Computed values

Within mBEEF, HfZrSnSe$_6$ (space group P312, #149) is found to have an electron effective mass of 0.44 mₑ.
Within HSE06, NaK$_2$F$_3$ (space group I4/mmm, #139) is found to have an electron effective mass of 0.56 mₑ.
Within BLYP, PInO3 (space group Cmc21) is found to have an electron effective mass of 0.49 mₑ.
Pb$_2$F$_2$ClBr (space group P4mm, #99) was studied in HLE16, where its electron effective mass equals 0.61 mₑ.
Within MGGAC, NaBa$_2$SbO (space group P4/mmm, #123) is found to have an electron effective mass of 0.18 mₑ.
Within TASK, H$_8$PNF$_2$ (space group F$\bar{4}$3m, #216) is found to have an electron effective mass of 0.84 mₑ.
monoclinic Cd3STeSe (space group No. 8) was studied in HISS, where its electron effective mass equals 0.14 mₑ.
RbNaCdS$_2$ (space group I$\bar{4}$m2, #119) was studied in PBEsol, where its electron effective mass equals 0.23 mₑ.